Within r²SCAN+rVV10 shifted to the HSE06 gap, Na2InPuBr8 [P2/m] is found to have a static refractive index n(0) of 1.81, a high-frequency relative permittivity of 3.28, a n(589 nm) of 1.85, a long-wavelength Δn of 0.072, a double refraction for 589 nm light of 0.081 and a V-number of 29.